Calculated properties

Formula & Symmetry & Case & Functional & Remark & Result \\
\hline
Sr2Cu3O5 & Cmmm & (100) surface, 5.8 Å film & r²SCAN & - & work function φ 3.85 eV \\
SnSiGe$_{2}$ & Pm & neutral germanium-on-silicon antisite (next to 4 Ge), 32-atom supercell, referenced to the pure elements & BEEF-vdW & doubtful: it includes the strain energy of another functional's geometry & E$_{form}$ -0.07 eV \\
titanium sulfide (TiS$_{2}$) & I4$_{1}$/amd & ruthenium dopant on a titanium site, site fraction 1/8 & vdW-DF2 & doubtful: the moment doesn't fit the electron count, so bands are partly filled on this k-mesh & total magnetization of the cell 1.333 μB; largest local spin magnetic moment μ$_{spin}$ 0.797 μB \\
laurionite-type HPbOI & - & (010) surface, 8.3-Å-thick slab & sX-LDA & - & calculated band-gap energy 3.38 eV \\
PbSn2S3 & P-3m1 & (11-20) surface, 8.2 Å film & r2SCAN+rVV10 & - & EA 3.52 eV \\
MgZnS2 & Pna21 & Se substituting for S (site 2 of 2), 1 in 16 & r²SCAN & - & energy of substitution 0.39 eV \\
zirconium tin sulfide (ZrSnS$_{4}$) & C2/m & neutral oxygen in an interstitial position, 36-atom supercell, referenced to the pure elements & rVV10 & - & E$_{form}$ -1.14 eV \\
Mn$_{2}$RuC$_{6}$N$_{6}$ & P$\bar{3}$1m & - & HSE & - & unit-cell parameter a 6.110 Å; lattice parameter c 6.689 Å \\
calcium tungsten oxide (CaWO$_{4}$) & I4$_{1}$/a & lead dopant on a calcium site, dopant: Pb, 25% & HSE & - & unit-cell parameter a 5.330 Å; lattice parameter c 11.58 Å; mean dopant–neighbour distance over the 8 closest atoms 2.582 Å; lattice volume change on a per-atom basis 4.153 % \\
LiPd$_{2}$ intermetallic & Fd$\bar{3}$m & neutral palladium vacancy, 24-atom supercell, Li-rich conditions & PET-OMAD-S (machine-learned potential) & - & E$_{form}$ 1.22 eV \\
Pd$_{7}$AuIn$_{4}$ intermetallic & Cm & two solute atoms far from each other & HSE & - & electronic density of states near the Fermi level (within about 0.4 eV) 0.268 states/eV per atom \\
Hg$_{2}$Mg$_{3}$ZnSSe$_{5}$ & Cm & - & r²SCAN & - & electron band mass 0.16 m_0 \\
AgCd2GaS2Se2 & Pm & Ge substituting for Ga, 1 in 4 & HSE & - & energy of substitution 1.36 eV \\
Mg$_{4}$MnPd$_{5}$ intermetallic & P4/mmm & - & SevenNet-l3i5 (machine-learned potential) & not the ground state & heat of formation -0.65 eV per atom \\
Bi$_{2}$InSb$_{3}$Te$_{9}$ & P3m1 & neutral fluorine in an interstitial position, 45-atom simulation cell & HSE06+D3(BJ) & doubtful & total magnetization of the cell 1 μB \\
Mg$_{6}$AuBi$_{2}$ intermetallic & P$\bar{6}$2m & neutral gold-on-bismuth antisite, 27-atom simulation cell & r²SCAN & - & electronic density of states near the Fermi level (within about 0.4 eV) 0.295 states/eV per atom \\